Calculated properties

[DFT (PBEsol)] HfAl (space group Cmcm), C in an interstitial position (C_i) (remark: not checked against measurements): relative formation energy of C (most stable site = 0) under extreme Hf-rich conditions, at which a native defect forms at no energy cost = 0.00 eV, relative formation energy of C (most stable site = 0) under extreme Al-rich conditions, at which a native defect forms at no energy cost = 0.00 eV, defect formation energy relative to the lowest-energy C site, with chemical potentials halfway between their extremes = 0.00 eV